Q: What does the study of doping limits (r2SCAN, against HSE06's band edges) give for K2HgO2 (I4/mmm)?
A: The p-type Fermi level limit above Ev is -0.21 eV and the E_CBM − E_pin for n-type doping is -0.57 eV.

Task: estimate the the study of doping limits (r2SCAN+rVV10, against HSE06's band edges) result for In2AlO4F (Pnma).
Answer: p-type Fermi level limit above Ev 1.74 eV and E_CBM − E_pin for n-type doping 0.24 eV

Q: What does the study of doping limits (r2SCAN, against HSE06's band edges) give for In3Ga4Al5As12 (I-4)?
A: The p-type Fermi level limit above Ev is -0.42 eV and the E_CBM − E_pin for n-type doping is -0.28 eV.